Computed values

- Co4AgSn5 (space group P4/mmm): PET-OMat-S (machine-learned potential) volume 17.2 Å³ per atom